formula, symmetry, system, theory, remark, result
Al2NP, "Pmc2_1, no. 26", -, WC, -, harmonic mean of the directional hole effective masses 0.450 m₀
CdHg3STe3, Amm2, +0.8% biaxial strain in the (001) plane, Stillinger-Weber (force field), -, lowest optical-branch frequency at the BZ center (negative for an imaginary mode) 42.24 cm⁻¹
NbNiCo4, "F-43m, no. 216", on the lattice of NbIrCo4, r2SCAN+rVV10, -, calculated band-gap energy 0.00 eV
Cs2KMoF6, "Fm-3m, no. 225", -, r2SCAN+D3(BJ)-ATM, -, magnetization M 0.30 Bohr magnetons per atom
RbPS2, "Cc, no. 9", -, rev-vdW-DF2, doubtful: it includes the strain energy of another functional's geometry, heat of formation -0.74 eV/atom
Lu2AlInO6, "P2_1/c, no. 14", -, DFT-HSE06, -, calculated band-gap energy 5.63 eV
AuSbSe2, "R-3m, no. 166", -, PET-OMat-S (machine-learned potential), -, C44 2.55 GPa; Poisson's ratio νH in the Hill approximation 0.435; polycrystalline longitudinal elastic wave velocity vl 2.703 km s⁻¹; polycrystalline transverse sound velocity 0.917 km s⁻¹; ΘD (elastic) 97.66 K
nine-layer rhombohedral BaRuO3, -, -1.6% uniaxial strain along [0001], DFT-PBEsol, -, calculated band-gap energy 0.00 eV
CaZn2Sn, "Fm-3m, no. 225", -, DFT-HSE06, -, C33 59.59 GPa; C44 5.20 GPa; Poisson's ratio νH in the Hill approximation 0.444
SrMgTl2Cl6, "R-3, no. 148", -, MACE-MPA-0 (machine-learned potential), without LO-TO splitting, top zone-centre optical mode 238 cm⁻¹
V2MoO8, "Cmm2, no. 35", "+2% uniaxial strain along [100], other dimensions held", DFT-PBEsol, doubtful, average high-frequency dielectric constant 6.494; long-wavelength refractive index n∞ averaged over polarisation directions 2.548
CrMo2Co6Zn3, "Cmmm, no. 65", -, DFT-HSE06, -, electronic density of states near the Fermi level (within about 0.4 eV) 0.473 states/eV per atom